{"formula": "InGa5P2As4", "sg": "Pmm2, orthorhombic", "case": "neutral point defect Ga_P (site 2 of 2), calculated in a cell of 24 atoms", "xc": "r2SCAN+D3(BJ)", "remark": "doubtful", "total spin magnetic moment of the cell [Bohr magnetons]": 0.469, "highest spin moment of any atom [Bohr magnetons]": 0.086}